Nb2OsAl3 (P63/mmc, no. 194) by LDA => magnetic moment 0.0 μ_B/atom